DFT results

Within BEEF-vdW on rescaled rev-vdW-DF2 geometries, Si in place of one Mo atom 2.4 Å below the Si-terminated hexagonal MoSi2(10-11) surface (remark: the same calculation in rev-vdW-DF2 missed its lab check on pure metals) is found to have a substitution energy (Si taken from solid Si, Mo returned to solid Mo) of 3.24 eV and a segregation energy (from the like site 4.6 Å deep, negative if this site is favored) of -1.01 eV. Within RPBE on rescaled rev-vdW-DF2 geometries, Al-substituted Mo(111) (one host atom replaced in the top layer) (remark: the same calculation in rev-vdW-DF2 missed its lab check on pure metals) is found to have a substitution energy (Al taken from solid Al, Mo returned to solid Mo) of -1.17 eV and a segregation energy (from the like site 5.2 Å deep, negative if this site is favored) of -1.07 eV. Within rev-vdW-DF2, Cl in place of one Ir atom 4.4 Å below the Ir(111) surface (remark: this method missed its lab check on pure metals) is found to have a substitution energy (Cl taken from gaseous HCl minus ½ H2, Ir returned to solid Ir) of 4.83 eV.